Calculated properties

With HSE, we obtain for neutral antisite Sc on the Mg sublattice (next to 1 Mg, 3 Sc and 12 Zn) in Mg3ScZn8 [P3m1] (36-atom supercell, referenced to the pure elements) (remark: doubtful: it includes the strain energy of another functional's geometry) an E_form of -0.8 eV.
With HSE, we obtain for a Sn atom occupying a Ta lattice site (14-fold site) in Ta5Al3 [Fmmm] (substitution level 1/20) a substitution energy E_sub of 1.4 eV.